First-principles data

According to HSE06 + SOC, holes in Mg9Si5 (space group P63/m) has a maximum PF/τ at 900 K of 80 ×10¹⁰ W/(m K² s). According to r2SCAN+U shifted to the HSE06 gap, RaGdFe2O5 (space group P4/mmm) has a direct absorption coefficient at 589 nm of 24 per μm. According to r2SCAN + SOC, TiFeP (space group P-62m) has an orbital moment of Fe for c-axis magnetisation of 0.035 μ_B, a m_orb(Ti) for M ∥ [120] of -0.002 μ_B and a m_orb(Fe) for M ∥ [120] of 0.038 μ_B. According to r²SCAN, La2IrSn (space group Cmcm) has an unsigned quadrupole coupling constant (QCC) of Ir of 1106 MHz and a highest NQR transition frequency for Ir of 553 MHz. At the r2SCAN+rVV10 and r2SCAN level, MgGa2TeSe3 (space group P1) shows an effective mass of the hole polaron of 0.84 m0. According to r²SCAN, V2RuGa (space group Immm) (remark: The state that began with all its spins parallel has lost its moments, and lies 5.6 meV per spin above this order in r2SCAN, which is far less than parallel spins do in the model. So its spins don't follow the model, and none of these values can be relied on) has a Curie-Weiss temperature θ_CW of -364 K. At the r2SCAN with HSE06 band edges level, the point defect C_{O} in RbSmO2 (space group R-3m) (at the allowed chemical potentials that minimize its formation energy) (remark: further charges may be stable) shows a charge-state +3 formation energy (E_F at the VB maximum) of -1.47 eV. At the r2SCAN+rVV10 level, MoS2(0001) (P63/mmc) grown on Sb2TeSe2(0001) (R3m) shows an interface dipole potential of 0.30 eV. At the HSE06 + SOC level, electron carriers in CdBe4Te5 (space group I-4m2) shows a maximum PF/τ at 300 K of 12 ×10¹⁰ W/(m K² s). At the r²SCAN level, Au-197 Mossbauer data on La3Pd3Au2 (space group P-62m) shows a QS(Au) of 3.08 mm/s, a principal component of the electric field gradient at the gold site of 29.0 ×10²¹ V/m² and an electric field gradient asymmetry η at the gold nucleus of 0.00. At the r2SCAN + SOC level, Ga5As3S3 (space group Pmm2) shows an intrinsic carrier concentration at 600 K of 6.8e+13 cm^-3. According to r2SCAN+rVV10 with HSE06 band edges, BiF3(101) (Pnma) on a SrIn2P2(0001) (P63/mmc) substrate (remark: this method missed its lab check) has a ΔE_c (BiF3 relative to SrIn2P2) of -0.04 eV. According to HSE06 + SOC, TiMo2Se4S2 (space group P3m1) has an undoped c-axis Seebeck coefficient at 300 K of 122 μV/K, an undoped c-axis Seebeck coefficient at 600 K of 74 μV/K and an undoped c-axis Seebeck coefficient at 900 K of 174 μV/K. At the r2SCAN + SOC level, TaNi5Rh2 (space group Pbam) shows a magnetocrystalline anisotropy energy per unit volume of 0.30 MJ/m³, an E_MCA of 0.037 meV per magnetic atom, an anisotropy field of 1.9 T, a magnetic hardness parameter κ of 1.56 and an upper bound on (BH)_max of 31 kJ/m³. At the r²SCAN level, Ir-193 Mossbauer data on Ni2IrPt (space group R-3m) shows a QS(Ir) of 1.12 mm/s, a principal component of the electric field gradient at the iridium site of 7.27 ×10²¹ V/m² and an electric field gradient asymmetry η at the iridium nucleus of 0.00. At the r2SCAN+U shifted to the HSE06 gap level, NiCoP4O12 (space group C2/c) shows a direct absorption onset at α = 10 μm⁻¹ of 6.96 eV. At the r²SCAN level, Sr2IrC (space group I-42d) shows a net magnetization of 0.00 μB/atom. According to r²SCAN, CaNiIrP2 (space group I-4m2) has a principal component of the electric field gradient at the iridium site of -5.79 ×10²¹ V/m², an electric field gradient asymmetry η at the iridium nucleus of 0.00, an unsigned quadrupole coupling constant (QCC) of Ir of 114 MHz and a highest NQR transition frequency for Ir of 57.1 MHz. At the HSE06 level, the Al_{Si}–C_{O} complex in α-quartz SiO2 (space group P3221) (remark: Al_Si–C_O(+3) may not be converged) shows a total magnetic moment in charge state +3 of 0 μ_B. According to r2SCAN with HSE06 band edges, the point defect Ge_{N} in Ge2ON2 (space group Cmc21) (host decomposition products as atomic reservoirs) has a defect formation enthalpy with the Fermi energy at midgap of 3.68 eV. According to r2SCAN+rVV10, FeS2(100) (Pa-3) grown on AlGaAs2(001) (P-4m2) [zincblende (100)] has an interface separation energy of 1.49 J m⁻². According to r²SCAN, amorphous Al0.7Ga0.3O1.5/Si (remark: a learned potential made the glass; this method failed its lab check) has a volumetric mass density of the gate dielectric of 3.604 g/cm^3 and an electronic dielectric constant of the gate insulator of 2.867. According to r2SCAN+rVV10 with HSE06 band edges, the point defect C_{O} in Bi3O2S3 (space group I4/mmm) (remark: further charges may be stable) has a (4+/2-) thermodynamic transition level below the conduction band edge of 0.13 eV. According to r2SCAN + SOC, Gd2MgO2Se2 (space group P42/nmc) has an orbital moment of Gd for c-axis magnetisation of 0.018 μ_B and an orbital moment μ_L of Gd for spins parallel to the a axis of 0.015 μ_B.